Computed values

We ran r²SCAN+rVV10 on Tl2MnSnTe4 (space group I-42m) and found that its theoretical band gap E_g is 0.70 eV. When MnFeCo2 (space group F-43m) is calculated with r2SCAN, the maximum on-site magnetic moment is 3.17 μB, the saturation magnetization is 2.42 T, the magnitude of the spin polarization at the Fermi level is 36 % and the ferromagnetic stabilization energy relative to the lowest competing magnetic order is 138 meV per magnetic atom. When monoclinic SnMnI4 (space group C2/m, #12) is calculated with PBEsol+DMFT at 600 K, the proportion of states on the magnetic ions at that gap's poorer edge is 0.0 %. We ran r2SCAN on rhombohedral SnY2Tl2Te5 (space group R3m, #160) and found that its D_calc is 6.42 g/cm^3, its E_hull (compound itself excluded from the hull) is 12 meV per atom and its energy of cohesion is 3.75 eV per atom. We ran HSE06 on orthorhombic cesium bromodiiodide (space group Pmn21, #31) and found that its theoretical band gap E_g is 3.02 eV. When tetragonal Sc2Fe2F13 (space group P-4, #81) is calculated with r2SCAN, the maximum on-site magnetic moment is 4.05 μB, the saturation magnetization is 0.00 T and the ferromagnetic stabilization energy relative to the lowest competing magnetic order is -2 meV per magnetic atom. We ran r2SCAN on MgCo3Rh4 (space group Im-3m) and found that its net magnetization is 1.28 μ_B/atom. We ran an optimally tuned hybrid (PBE-based) on hexagonal SrLiAs (space group P-62m, #189) and found that its tuned short-range exact-exchange mixing parameter is 30.8 % and its ⟨r²⟩ − ⟨r⟩² of the Wannier function used for tuning is 3.47 Å².